Simulation summary

Ga2Al2PAs3 (Pmm2) was studied in PBEsol (remark: doubtful), where its average electron effective mass equals 0.16 m0. Within HSE06, Fr3HBrF (C2/m) is found to have an average electron effective mass of 0.48 m0. Within HSE06, Rb2Li2Zn2Te3S (C2) is found to have an average electron effective mass of 0.21 m0. CaZrO3 (Cmcm) was studied in PBEsol, where its average electron effective mass equals 0.77 m0.